Calculated properties

compound; symmetry; system; functional; remark; result
ZrSn2S3Se3; P3m1, trigonal; -; HSE06+D3(BJ); -; electron effective mass 0.47 m_e
ScPO4; Cmmm, orthorhombic; -; PBEsol; -; lowest optical phonon at the zone centre (negative if imaginary) 124.8 cm⁻¹
YScIn2N4; P4mm; -1% biaxial strain in the (001) plane; HISS; -; lowest optical phonon at the zone centre (negative if imaginary) 116.1 cm⁻¹
CsAg2Cl3; Immm, orthorhombic; lattice parameters set to RbAg2Cl3 values; GAM; without LO-TO splitting; highest zone-center phonon 197 cm-1
B3PAsSb; P3m1, trigonal; (0001) in-plane biaxial strain of -1.5%; MS-B86bl; -; volume 14.2 Å³/atom
MgZnCd2Te2Se2; Cm, monoclinic; -; PBEsol+D3(BJ); -; electron effective mass 0.09 m_e
MgScCo3Ni; R3m, rhombohedral; -; PBEsol+DMFT; -; "largest lasting moment of a d shell in the paramagnet 0.564 μB; largest instantaneous moment of a d shell 1.505 μB; mass enhancement of the quasiparticles 1.981"
Pt2AlGaGe2; P-4m2, tetragonal; -; PBEsol; -; volume 17.4 Å³/atom
Zr2TiRh; P4/mmm; -; HSE06; -; "density of states within about 0.2 eV of the Fermi level 0.930 states/eV per atom; mean Fermi velocity 3.194 10⁵ m/s"
BeMg3Se4; I-42m, tetragonal; -; LDA; -; hole mass (harmonic mean over directions) 0.429 m_e
GaB2P3; P3m1, trigonal; -; PET-MAD-S 1.6 (machine-learned potential); without LO-TO splitting; highest zone-center phonon 758 cm-1
PtCuAl; Imm2, orthorhombic; -; optB86b-vdW; -; formation energy -0.60 eV/atom
Sr4SbTe2Cl; I4/mmm, tetragonal; -; r2SCAN; -; computed smallest direct gap 1.473 eV
Zr2Ni2Sn; Cmmm; -; MACE-MPA-0 (machine-learned potential); -; "shear modulus (Hill average) 50.98 GPa; Young's modulus (Hill average) 132.8 GPa; Poisson's ratio (Hill average) 0.303; longitudinal speed of sound in a polycrystal 4.789 km/s; transverse speed of sound in a polycrystal 2.547 km/s; elastic Debye temperature 325.2 K"
MgZn4Se3Te2; Cm, monoclinic; (001) in-plane biaxial strain of +1%; PBEsol+D3; -; computed smallest direct gap 1.282 eV
AgTaCl6; R-3; at 0.5 GPa; HSE06; -; volume 25.8 Å³/atom
ZnSiAs2; R3m, rhombohedral; (11-20) in-plane biaxial strain of -1%; SCAN; -; density of states within about 0.2 eV of the Fermi level 0.107 states/eV per atom
CsMgSbBr6; P312; at 3 GPa; HISS; -; lowest optical phonon at the zone centre (negative if imaginary) -28.25 cm⁻¹
ordered Ti4Zn0.5Cd0.5; Cmmm, orthorhombic; -; optB88-vdW; doubtful: it includes the strain energy of another functional's geometry; formation energy -0.03 eV/atom
SrMgPdZn; R3m; -; HSE06; -; formation energy -0.49 eV/atom
K2NiF4-type Ca2SiO4; -; +3% biaxial strain in (100), no Poisson relaxation; SOGGA; -; computed band gap 4.21 eV
SnGe3Se3Te; Pm; -1.6% biaxial strain in the (001) plane; r2SCAN+rVV10; -; "lattice constant a 4.651 Å; lattice constant b 3.884 Å; lattice constant c 11.21 Å; density 5.748 g/cm³; mean distance to the nearest neighbour 2.619 Å; shortest distance from Ge to its first shell of neighbours 2.544 Å"
ZrSn2Te6; P-31m, trigonal; -; r2SCAN+rVV10; doubtful: it relaxed to a cell whose proportions differ from the given one's by over 8%; "density of states within about 0.2 eV of the Fermi level 0.733 states/eV per atom; shear modulus (Hill average) 7.67 GPa; Young's modulus (Hill average) 21.23 GPa; elastic constant C11 60.46 GPa; elastic constant C12 28.52 GPa; elastic constant C13 21.58 GPa"
Nb2VMn3; P4/mmm, tetragonal; (110) in-plane biaxial strain of +1%; HSE06; -; volume 13.4 Å³/atom